Calculated properties

Q: What does hybrid DFT (HSE06) give for carbon incorporated on the oxygen sublattice (C_{O}) in La5O2NS4 (space group C2/m, No. 12) (4i site at (0.5, 0, 0.09))?
A: The (3+/2+) triple donor level above the valence band is 0.47 eV, the (3+/2+) triple donor level below the conduction band is 1.81 eV, the (2+/0) transition level above the valence band is 1.16 eV, the (2+/0) transition level below the conduction band is 1.11 eV, the (0/−) acceptor level above the valence band is 1.27 eV and the (0/−) acceptor level below the conduction band is 1.01 eV.

Q: What does hybrid DFT (HSE06) give for lithium incorporated on the zinc sublattice (Li_{Zn}) in AgZn2InTe4 (space group I-42m, No. 121)?
A: The (0/−) acceptor level above the valence band is 0.05 eV and the (0/−) acceptor level below the conduction band is 1.48 eV.